Computed values

transition-state theory on r2SCAN+rVV10 run on amorphous SiO2 with 4.1 OH per nm², (cyclopentadienyl)tris(dimethylamido)hafnium adsorbed on a full inhibitor layer of trimethoxy(phenyl)silane (bound by SiPh(OMe)3 + H* → SiC8H11O2* + CH4O; 2.1 per nm²), 1.45 nm² cell (remark: not checked against measurements; one patch of a glass that a learned potential made; the slab has a lower form; with estimated vibrations) finished: Arrhenius activation energy for molecular desorption (250 °C) = 0.67 eV, log10 of the pre-exponential for desorption of the adsorbed molecule without reaction, in s⁻¹, at 250 °C = 19.1, log10 k_des (k_des in s⁻¹) for desorption of the intact molecule at 150 °C = 11.2, log10 k_des (k_des in s⁻¹) for desorption of the intact molecule at 250 °C = 12.7